Simulation summary

With r2SCAN, we obtain for CrZr₂₃N₁₂ [Pmm2, No. 25] a theoretical density of 6.71 g/cm³, an E_hull (compound itself excluded from the hull) of 52 meV/atom, an energy of cohesion of 6.65 eV atom⁻¹ and a DOS at the Fermi level of 0.43 per eV per atom.

With r2SCAN, we obtain for Zr5S2 [C2/c] a theoretical density of 6.28 g/cm³, an E_hull (compound itself excluded from the hull) of 58 meV/atom, an energy of cohesion of 5.92 eV atom⁻¹ and a DOS at the Fermi level of 0.56 per eV per atom.

Measurements on Sr2MnMoO6 ((NH4)3FeF6 type, Fm-3m) find a density of 5.516 g/cm³ (X-ray density). Calculations on double perovskite Sr₂MnMoO₆ [P2₁/c, No. 14] with r²SCAN+U yield a theoretical density of 5.46 g/cm³ and an E_hull (compound itself excluded from the hull) of -14 meV/atom.

With r2SCAN, we obtain for A15 V3Ge [Pm-3n] (no spin) a theoretical density of 7.05 g/cm³, an energy of cohesion of 4.86 eV atom⁻¹ and a DOS at the Fermi level of 1.593 per eV per atom.

Calculations on Ag₂HgSiTeS₃ [Cm, No. 8] with r²SCAN+rVV10 yield a theoretical density of 5.84 g/cm³, an E_hull (compound itself excluded from the hull) of 68 meV/atom and an energy of cohesion of 3.27 eV atom⁻¹.

Calculations on NbV₂ [Fd3̄m, No. 227] with r2SCAN yield a theoretical density of 7.15 g/cm³, an E_hull (compound itself excluded from the hull) of 14 meV/atom, an energy of cohesion of 5.31 eV atom⁻¹ and a DOS at the Fermi level of 1.80 per eV per atom.

Calculations on Ca₃SbBO₃ [P6₃/mmc, No. 194] with r2SCAN yield a theoretical density of 3.43 g/cm³, an E_hull (compound itself excluded from the hull) of -42 meV/atom and an energy of cohesion of 5.54 eV atom⁻¹.

With r2SCAN, we obtain for Zr₂Fe₃Si [P6₃/mmc, No. 194] a theoretical density of 7.17 g/cm³, an E_hull (compound itself excluded from the hull) of -4 meV/atom, an energy of cohesion of 5.46 eV atom⁻¹ and a DOS at the Fermi level of 0.43 per eV per atom.